[TM] TiAsH (F-43m): V/N = 15.4 Å3/atom